DFT results

With DFT (r2SCAN), we obtain for TbFe2B2 in I4/mmm a density of 8.09 g/cm³, an energy above competing phases of 47 meV/atom and a states at Fermi level of 0.33 per eV per atom. Calculations on Ba3Y2O6 in I4/mmm with r²SCAN+rVV10 yield a density of 5.61 g/cm³, an energy above competing phases of 57 meV/atom and a cohesive energy of 6.25 eV/atom. Calculations on Nb5Re in Cmmm with DFT (r2SCAN) yield a density of 10.42 g/cm³, an energy above competing phases of 5 meV/atom, a cohesive energy of 6.78 eV/atom and a states at Fermi level of 0.90 per eV per atom. With DFT (r2SCAN), we obtain for Zr18Ta18C27O in C2/m (no spin) a density of 10.16 g/cm³, a cohesive energy of 8.01 eV/atom and a states at Fermi level of 0.269 per eV per atom. Calculations on CoAl6Si2 in P-62m with DFT (r2SCAN) yield a density of 3.38 g/cm³, an energy above competing phases of 73 meV/atom, a cohesive energy of 4.06 eV/atom and a states at Fermi level of 0.18 per eV per atom. Calculations on Sr16Al24O48Se3Cl in F-43m with DFT (r2SCAN) yield a density of 3.16 g/cm³, an energy above competing phases of 12 meV/atom, a cohesive energy of 6.06 eV/atom and a states at Fermi level of 0.04 per eV per atom. With DFT (r2SCAN), we obtain for Pt3Cu4Zn in Immm a density of 14.23 g/cm³, an energy above competing phases of 25 meV/atom, a cohesive energy of 4.52 eV/atom and a states at Fermi level of 0.33 per eV per atom. With r²SCAN+rVV10, we obtain for rock-salt LaS in Fm-3m a density of 5.62 g/cm³, an energy above competing phases of -146 meV/atom, a cohesive energy of 6.10 eV/atom and a states at Fermi level of 0.57 per eV per atom. Experimentally, LaS (Fm-3m) has a density of 5.75 g/cm³ (cubic) and a cohesive energy of 281 kcal/mol (298 K).